Simulation summary

Crystal & Space group & Case & Functional & Result \\
\hline
La2Ni3AgSi4 & P-4m2 & neutral Ag self-interstitial, 30-atom cell, chemical potentials of the pure elements & r²SCAN & formation enthalpy 1.91 eV \\
CaLaPt4 & F-43m & Pd-on-Pt substitution, 1/16 substitution & HSE & density of states N(E) averaged over approximately E_F ± 0.4 eV 0.502 states/eV per atom \\
FrICl2 & R-3m & - & HSE & formation energy from the elements -1.19 eV/atom \\
ScRh2Si2 & I4/mmm & Ag substituting for Rh, 1 in 10 & r²SCAN & density of states N(E) averaged over approximately E_F ± 0.4 eV 0.444 states/eV per atom \\